rhombohedral Y2LaB6 (R-3m), biaxially strained by +1% in the (0001) plane
functional: PET-OMat-S (machine-learned potential)
strain energy Es: 1.104 meV/atom
mean in-plane normal stress in the tension-positive convention: 1.504 GPa

monoclinic C8H6N2S6 (P2_1/c)
functional: HSE06+D3(BJ)
calculated lowest direct band-gap energy E_dir: 1.364 eV
hole effective mass (harmonic mean over directions): 1.000 m₀